{"compound": "gaseous Ru(CO)4(NCMe)", "system": "name: (acetonitrile)tetracarbonylruthenium", "method": "binary-encounter-Bethe (BEB) theory on Hartree-Fock orbitals with an ωB97M-V threshold", "remark": "not checked against measurements; Hartree-Fock's electronic state may differ from DFT's", "kiz (Maxwellian, Te = 2 eV) [m³/s]": 1.1e-15, "kiz (Maxwellian, Te = 3 eV) [m³/s]": 5.6e-15, "kiz (Maxwellian, Te = 5 eV) [m³/s]": 2.8e-14, "kiz (Maxwellian, Te = 10 eV) [m³/s]": 1.4e-13}
{"compound": "GaN(10-10) clean surface", "system": "reaction Mg(C5H5)2(g) → MgC5H5* + C5H5* (dissociative adsorption; MgC5H5 goes to the N atom and C5H5 to the Ga atom) at two bonded surface atoms (bare Ga and bare N), periodic surface cell, 1.32 nm²", "method": "rev-vdW-DF2//r2SCAN+rVV10", "remark": "not checked against measurements", "energy of reaction from isolated reactants to product, at the best site identified [eV]": -1.17}
{"compound": "polar dissociation of an isolated CrF4 molecule to CrF3⁺ and F⁻ by electron impact", "method": "CCSD(T)//ωB97X-D3(BJ)", "remark": "not checked against measurements; some of this molecule's thresholds have a large triples correction", "thermochemical threshold at 0 K [eV]": 11.93}
{"compound": "third transition state in the aqueous cleavage of the Si-N bond of Si(NH2)3-N(SiH3)2 (a cluster model of silicon nitride) by HF with HCl", "system": "3 further explicit waters, etchant at 1 mol/L, its parts already together, associative path; at this point: H transfer", "method": "B3LYP-D4/C-PCM", "Si–N distance to the leaving group [Å]": 1.740, "magnitude of the imaginary frequency ν‡ [cm-1]": 337}
{"compound": "W(110) (clean) vs. a-SiO2 (4.1 OH nm⁻²)", "system": "initial uptake of HfCl4 after the inhibitor pentanenitrile (100 Pa; a full layer wherever it stays), 10 Pa precursor partial pressure", "method": "transition-state theory on optB88-vdW//r2SCAN+rVV10 (no better than guessing on published processes)", "remark": "r2SCAN+rVV10 missed its lab check on sticking probabilities; first steps on ideal surfaces, not a film's selectivity; one patch of a glass that a learned potential made; the limits are for a further step that takes 1 s or no time; the slab has a lower form; this approach missed its lab check on selectivity; uptake on W(110) is rough", "lower limit of log10 r_uptake(W(110)) − log10 r_uptake(SiO2) at 150 °C": -9.6, "lower limit of log10 r_uptake(W(110)) − log10 r_uptake(SiO2) at 250 °C": -11.2, "lower limit of log10 r_uptake(W(110)) − log10 r_uptake(SiO2) at 350 °C": -12.2, "upper limit of log10(R_W(110)/R_SiO2) for uptake at 150 °C": -4.0, "upper limit of log10(R_W(110)/R_SiO2) for uptake at 250 °C": -4.3, "upper limit of log10(R_W(110)/R_SiO2) for uptake at 350 °C": -4.3}
{"compound": "a free-standing (001) film of 5 cation layers cut from α-PbO2-type (Pbcn) SnO2", "system": "indexed on a 4.7 × 5.7 × 5.2 Å cell, bare", "method": "r2SCAN+rVV10", "remark": "not checked against measurements", "mean Bader charge of the cations in cation layer 1, counted inward from the surface and averaged over the two faces [e]": 2.47, "mean Bader charge of the cations in cation layer 2, counted inward from the surface and averaged over the two faces [e]": 2.59, "mean Bader charge of the cations in cation layer 3, counted inward from the surface and averaged over the two faces [e]": 2.59}
{"compound": "the aqueous cleavage of the Si-O bond of Si(OH)2F-OSi(OH)3 (a cluster model of SiO2) by H2PO4⁻", "system": "3 further explicit waters, etchant at 1 mol/L, associative path", "method": "ωB97M-V/SMD//B3LYP-D4", "remark": "this method missed its lab check; the change with temperature is unreliable", "Gibbs free energy barrier at 80 °C (largest rise from the reactants or any preceding minimum) [kJ/mol]": 50.6, "per-bond log10 TST rate (rate in s⁻¹) for 1 M etchant at T = 80 °C": 5.4, "Gibbs free energy barrier at 160 °C (largest rise from the reactants or any preceding minimum) [kJ/mol]": 63.5, "per-bond log10 TST rate (rate in s⁻¹) for 1 M etchant at T = 160 °C": 5.3}
{"compound": "gas-phase dissociative ionization e⁻ + GeMe2(iPr) → GeMe2 + iPr⁺ + 2 e⁻", "method": "ωB97M-V//ωB97X-D3(BJ)", "remark": "not checked against measurements; a structure keeps a stray imaginary mode", "thermochemical threshold at 0 K [eV]": 8.94}
{"compound": "one manganese atom on an unsupported 1H-phase MoSe2 monolayer with one selenium vacancy on the upper side", "system": "adsorbed from above, 80-atom sheet supercell", "method": "HSE06+rVV10 on r2SCAN+rVV10 geometries", "highest occupied level relative to vacuum on the atom side [eV]": -5.61, "E_LUMO − E_vac (atom side) [eV]": -3.95}
{"compound": "splitting of CHCCHCHC* into CCHCHC* and CH* on Al-terminated γ-TiAl(110)", "method": "harmonic transition-state theory on rev-vdW-DF2", "remark": "this method missed its lab check on barriers", "log10 of the forward rate constant in s⁻¹ at 200 °C": 8.9, "log10 of the forward rate constant in s⁻¹ at 300 °C": 9.7, "log10 of the forward rate constant in s⁻¹ at 400 °C": 10.3, "log10 kb (s⁻¹ per site, unit coverages) at 300 °C": 4.7}
{"compound": "isolated slab with 8 metal-atom layers built from bulk P21/c ZrO2 in the (011) orientation", "system": "surface peroxide formed by adding 1 O to each face of the 38 Å² cell", "method": "r2SCAN+rVV10", "remark": "not checked against measurements", "mean cation–O bond length for 2-coordinate O at the surface [Å]": 1.97, "mean Bader charge qB of μ_2-O at the surface [e]": -1.20, "mean cation–O bond length for 3-coordinate O at the surface [Å]": 2.12, "mean Bader charge qB of μ_3-O at the surface [e]": -1.32, "mean bond length of peroxide O bound to 2 cations (at the surface) [Å]": 2.25, "mean Bader charge of peroxide O bound to 2 cations (at the surface) [e]": -0.64}
{"compound": "Si2 Ti1", "space_group": "Cmcm", "system": "Si randomly substituted for Ti, 36% of Ti sites, equivalent to 12.1 per 100 total lattice sites, no thermal vibrations, isotropic average", "method": "r2SCAN + Kubo-Greenwood on PBEsol geometries", "remark": "not checked against measurements; the lattice partly rebuilt itself on relaxing; not fully relaxed", "ρ0 [uOhm cm]": 147, "ratio of residual resistivity ρ0 to defect content [μΩ cm per % of sites]": 12}